- SrY3Fe in Pm-3m: DFT (r2SCAN) average QTAIM charge of Sr 1.02 e, average QTAIM charge of Y 0.77 e, average QTAIM charge of Fe -3.33 e
- PdRhTeO6 in P-31c: DFT (r2SCAN) average QTAIM charge of Pd 1.33 e, average QTAIM charge of Rh 1.52 e, average QTAIM charge of Te 3.31 e, average QTAIM charge of O -1.03 e
- monoclinic Nb5V in C2/m, #12: DFT (r2SCAN) average QTAIM charge of Nb -0.04 e, average QTAIM charge of V 0.18 e
- cubic ordered RbHg0.5Zn0.5F3 in Fm-3m, #225: DFT (r2SCAN) average QTAIM charge of Rb 0.91 e, average QTAIM charge of Hg 1.31 e, average QTAIM charge of Zn 1.52 e, average QTAIM charge of F -0.78 e
- triclinic MgMn4O8 in P-1, #2: r2SCAN+U average QTAIM charge of Mg 1.77 e, average QTAIM charge of Mn 1.90 e, average QTAIM charge of O -1.17 e
- hexagonal Ba4RhAuZn2 in P-6m2, #187: r2SCAN+rVV10 average QTAIM charge of Ba 0.81 e, average QTAIM charge of Rh -1.35 e, average QTAIM charge of Au -1.36 e, average QTAIM charge of Zn -0.27 e
- trigonal Y9Mg3C2 in P-3m1, #164: DFT (r2SCAN) average QTAIM charge of Y 1.16 e, average QTAIM charge of Mg -1.57 e, average QTAIM charge of C -2.52 e
- Hf5TaFe6 in Cmmm: DFT (r2SCAN) average QTAIM charge of Hf 1.28 e, average QTAIM charge of Ta 0.72 e, average QTAIM charge of Fe -1.19 e
- triclinic C28H18N6O10Zn2 in P-1, #2: r2SCAN+rVV10 average QTAIM charge of Zn 1.38 e, average QTAIM charge of C 0.49 e, average QTAIM charge of O -1.24 e, average QTAIM charge of N -1.00 e, average QTAIM charge of H 0.10 e
- cubic MgHfNiPt in F-43m, #216: DFT (r2SCAN) average QTAIM charge of Mg 1.60 e, average QTAIM charge of Hf 1.69 e, average QTAIM charge of Ni -0.95 e, average QTAIM charge of Pt -2.34 e
- monoclinic AmI2·2H2O in C2/c, #15: DFT (r2SCAN) average QTAIM charge of Am 1.55 e, average QTAIM charge of O -1.26 e, average QTAIM charge of H 0.60 e, average QTAIM charge of I -0.72 e
- monoclinic Cs6H5I in C2/m, #12: r2SCAN+rVV10 average QTAIM charge of Cs 0.77 e, average QTAIM charge of H -0.77 e, average QTAIM charge of I -0.80 e